With perturbation theory (r2SCAN), we obtain for cubic Bi2Nb3Te5 (I-43m) (temperature: 600, bands: hse06, carriers: electrons, doping: 19) an ε_inf specified in the AMSET settings of 24.6.

Calculations on trigonal Sb2Te3 (P-3m1) (temperature: 600, bands: hse06, carriers: holes, doping: 19) with perturbation theory (r2SCAN) yield an ε_inf specified in the AMSET settings of 29.4.

With perturbation theory (r2SCAN), we obtain for tetragonal AgZn2AlTe4 (I-42m) an ε_inf specified in the AMSET settings of 7.8.

Calculations on orthorhombic ordered Mg0.25Cd0.75Sb2 (C222) (temperature: 300, bands: hse06, carriers: holes, doping: 19) with perturbation theory (r2SCAN) yield an ε_inf specified in the AMSET settings of 16.5.

With perturbation theory (r2SCAN), we obtain for AgGaTeS (Cc) (temperature: 900, bands: hse06, carriers: electrons, doping: 19) an ε_inf specified in the AMSET settings of 8.1.

With perturbation theory (r2SCAN), we obtain for rhombohedral Mg3MoO6 (R3) an ε_inf specified in the AMSET settings of 4.3.

With perturbation theory (r2SCAN), we obtain for TiPtSi (F-43m) (temperature: 900, bands: hse06, carriers: holes, doping: 19) an ε_inf specified in the AMSET settings of 16.3.

With perturbation theory (r2SCAN), we obtain for monoclinic PbS2 (P2) (temperature: 300, bands: hse06, carriers: holes, doping: 19) an ε_inf specified in the AMSET settings of 10.4.